Calculated properties

LDA gives C54 TiGe2 (space group Fddd) (+1% uniaxial strain along [100]) a theoretical band gap of 0.00 eV. Experimentally, unstrained TiGe2 (Fddd) has a band gap of 0 eV (metallic, no gap).

PBEsol+DMFT predicts that W2VSnS8 (space group Imm2) (-0.75% biaxial strain in the (010) plane) has a largest persistent d-electron local moment in the paramagnet of 0.957 μB, a highest instantaneous on-site magnetic moment of the d electrons of 1.940 μB and a quasi-particle mass in units of the bare band mass of 2.077.

BEEF-vdW gives PtAgIr6 (space group P4/mmm) a cell volume per atom of 15.2 Å³/atom.

DD-r2SCANH gives C6H4Br2O2Se (space group Pc) (at p = 2 GPa) a theoretical band gap of 4.98 eV.

N12 predicts that W2Co3PtNi2 (space group Pmm2) (uniaxially strained by -1.5% along [001]) has a cell volume per atom of 12.0 Å³/atom.

r²SCAN predicts that Pd2Pt3Ni2 (space group I4mm) (on the lattice of Co2Pt3Ni2) has a theoretical band gap of 0.00 eV.

PET-OMAD-S (machine-learned potential) gives Al4NP2As (space group Pm) (using the Ga4NP2As cell parameters) a bulk modulus B_0 of 88 GPa.

r²SCAN gives Y3O4At (space group P4/mmm) an electron effective mass m* of 0.77 m_e.

r²SCAN predicts that BeCu2GeS4 (space group Ama2) has an electron effective mass m* of 0.40 m_e.

PET-OMat-S (machine-learned potential) gives Ru7RhNi2 (space group P3m1) a cell volume per atom of 13.3 Å³/atom.

PBEsol gives Sc6Zn6SnGe2 (space group C2/m) a density of states N(E) averaged over approximately E_F ± 0.4 eV of 0.701 states/eV per atom.

HSE12 gives La3Cu2Cd4 (space group C2/m) (using the La3Cu2Zn4 cell parameters) a density of states N(E) averaged over approximately E_F ± 0.2 eV of 0.613 states/eV per atom.

PBEsol predicts that TiCuAgF8 (space group P3m1) (at p = 8 GPa) (remark: doubtful) has a net magnetization of 0.01 μB/atom.

r²SCAN gives V5Al4 (space group I4/mmm) (+1% isotropic strain within the (110) plane) a cell volume per atom of 14.3 Å³/atom.

LDA predicts that ordered In0.5Sc0.5N (space group P-3m1) has a formation energy of -1.07 eV atom⁻¹.

r2SCAN-L predicts that W2CoPt (space group Pmmm) (using the W2IrPt cell parameters) has a net magnetization of 0.21 μB/atom.